{"compound": "hexagonal diamond Si", "system": "(11-20) slab, 15.3-Å-thick slab passivated with hydrogen", "method": "PBE", "CBM depth below vacuum [eV]": 3.63}
{"compound": "zinc blende Si0.5Ge0.5", "system": "(110) slab, 15.9-Å-thick slab passivated with hydrogen", "method": "PBE", "CBM depth below vacuum [eV]": 3.55}